[RPBE//rev-vdW-DF2] elementary step cyclo-CH(O)CHCHCHCH* → (Cp)* + O* over Ru(0001): energy barrier for the surface reaction from the adsorbed initial state = 0.38 eV
[RPBE//rev-vdW-DF2] *AlH2F → *AlH2 + *F over Mo(110): energy barrier for the surface reaction from the adsorbed initial state = 1.19 eV, apparent activation energy relative to the gas-phase reactant = -1.36 eV